Simulation summary

With PBEsol, we obtain for F diffusion along the coincidence interface of Ir(111) with Ta-terminated WC-type TaN(0001) (matched at 16:13 surface cells, rotated by 13.9°, TaN strained by 2.7% and 2.7%) (remark: the same calculation in r2SCAN missed its lab check; an idealized interface; metastable, as the host can rebuild around the defect) an energy of substitutional F paired with an Ir-site vacancy, relative to the lowest-energy F state there of 2.03 eV.
With r2SCAN ΔSCF on HSE06 geometries, we obtain for a Si atom (bonded to 2 O at 1.62 to 1.63 Å, 1 N at 1.72 Å and 1 Si at 2.43 Å; 1.2 Å from the defect's centre; 0.2 Å into the amorphous Si3N4 from the interface) at an O vacancy (charge 0; 0.3 Å into the amorphous Si3N4 from the interface) in a stack of SiO₂ with an underlying Si₃N₄ layer (remark: atoms' shifts narrowly missed their lab check; one small model of the interface; the frozen core made Si's shifts 12% too large in test molecules) a Si 2p CLS vs. mean BE inside defect-free a-Si₃N₄ of 0.14 eV.
With collision-limit rate theory on ωB97M-V//ωB97X-D3(BJ), we obtain for the ligand-exchange pathway from ScH₂Br + AlH₃ to ScH₃ + AlH₂Br in the gas phase (remark: not checked against measurements; no saddle was found, and the real rate may be far lower; the pair may be trapped as a complex) an upper bound on log₁₀(k∞/k_coll) at 100 °C of -9.4, an upper bound on log₁₀(k∞/k_coll) at 200 °C of -7.5, an upper bound on log₁₀(k∞/k_coll) at 300 °C of -6.2 and an upper bound on log₁₀(k∞/k_coll) at 400 °C of -5.3.
Calculations on the etch step (*N)3Si(NH2) + HCl(g) → (*N)3SiCl + NH3(g) (HCl replacing NH2) on NH₂/NH-terminated a-Si₃N₄ (4.3 NH₂ nm⁻², 4.3 NH nm⁻²) (at the Si that starts bonded to N at 1.73, N at 1.73, N at 1.79 and N at 1.79 Å, whose 1.73 Å bond breaks, 1.16 nm² cell) with HSE06-D3(BJ)//r2SCAN+rVV10 (remark: not checked against measurements; a proton is already shared or passed in the adsorbed state; one patch of a glass that a learned potential made; one site of one small amorphous model; the surface is metastable, as it has a lower form) yield a ΔE_ads prior to reaction (< 0 when bound) of -1.39 eV.
Calculations on Re_Ta at the 71° mixed 1/2⟨111⟩ dislocation in Ta [Im3̄m] (Burgers vector 1/2⟨111⟩, line along ⟨111⟩, glide plane (110), one defect per 8.5 Å of line) with PBEsol yield a nearest-neighbor distance of Re at the dislocation core of 2.67 angstrom, a Löwdin charge on Re at the dislocation core of 0.20 e, a separation between the most favourable binding site and the centre of the dislocation core of 5.5 angstrom and a percentage excess in Voronoi volume at its preferred site in the pristine core of -2.6 %.
Calculations on Al diffusion along the Σ3 (110) twist grain boundary in bcc Mo with r2SCAN (remark: this method missed its lab check) yield an energy penalty for substitutional occupancy by Al relative to its most stable state there of 0.00 eV and an energy of substitutional Al paired with an Mo-site vacancy, relative to the lowest-energy Al state there of 2.42 eV.
Calculations on Mg on Si's site next to interstitial O in 4H-SiC [P63mc] (4H polytype, charge -1, spin 1/2, on the quasi-cubic site of Si, about Cs symmetry, nucleus: Si with 1 O at 1.63 Å and 3 C at 1.84 to 1.85 Å, 2.63 Å from the atom with the most spin) with r2SCAN on HSE06 geometries (remark: the isotropic part lacks core polarization) yield an isotropic ²⁹Si hyperfine parameter A_iso of -60.6 MHz and a silicon-29 dipolar hyperfine coupling constant (A∥ − A_iso)/2 of -4.17 MHz.
With HSE06, we obtain for substitutional Pd on the Zr site (Pd_Zr) in m-ZrO₂ (net spin 0 μB at charge -2 and 1 μB at charge -3) (remark: the host also self-traps holes; such barriers missed their lab check, and real ones can be far lower) a classical hole-capture energy barrier from the crossing of the configuration-coordinate curves, initial charge -3 of 1.86 eV and a Marcus activation energy for hole capture by the defect in charge state -3 of 1.66 eV.